Calculated properties

monoclinic InCdAgI6 (space group C2, No. 5) was studied in DFT-PBE, where its total magnetic moment per atom equals 0.00 μB/atom.